crystal	symmetry	system	functional	shortest N-Cu interatomic distance [Å]
Cu	Fm-3m, No. 225	pair of substitutional rhodium (replacing copper) and interstitial nitrogen atoms, 108-site supercell, 4.07 Å apart, sharing 1 host neighbour, N beside 6 Cu	DFT-r2SCAN	1.91